Simulation summary

Zr2SbAs3S12 [Pm, monoclinic] by r2SCAN (remark: doubtful) -> harmonic average of the effective mass of holes over crystal directions 1.336 mₑ